Computed values

We ran transition-state theory on r2SCAN+rVV10 on isopropoxodimethylaluminium adsorbed on a full inhibitor layer of butanethiol (bound by BuSH → C4H9* + S* + ½ H2; 2.7 per nm²) on bare W(110) (1.48 nm² cell) (remark: not checked against measurements; with estimated vibrations) and found that its Arrhenius activation energy for molecular desorption (250 °C) is 0.76 eV, its log₁₀ of the Arrhenius prefactor for desorption of the intact molecule, in s⁻¹, at 250 °C is 19.9, its log10 k_des (k_des in s⁻¹) for desorption of the intact molecule at 150 °C is 10.9 and its log10 k_des (k_des in s⁻¹) for desorption of the intact molecule at 250 °C is 12.6.